Calculated properties

We ran DFT (r2SCAN) on the Ni3IrGe2Si2(100) surface (I4mm, tetragonal) (thickness t = 4.6 Å) (remark: doubtful) and found that its D(E) averaged from about 0.2 eV below to about 0.2 eV above E_F is 0.401 states/eV per atom.
We ran DFT (PBE) on the (100) surface of IrO2 (P42/mnm) (6.8 Å film) and found that its D(E) averaged from about 0.2 eV below to about 0.2 eV above E_F is 0.823 states/eV per atom.
We ran DFT (LDA) on the B27 titanium monosilicide(100) surface (thickness t = 9.6 Å) and found that its D(E) averaged from about 0.2 eV below to about 0.2 eV above E_F is 0.561 states/eV per atom.
We ran DFT (PBE) on the (10-11) face of niobium iron germanide (NbFe6Ge6) (P6/mmm, hexagonal) (thickness t = 7.7 Å) and found that its D(E) averaged from about 0.2 eV below to about 0.2 eV above E_F is 0.955 states/eV per atom, its spin polarization near the Fermi level is -13.55 % and its maximum local spin moment is 2.257 μ_B.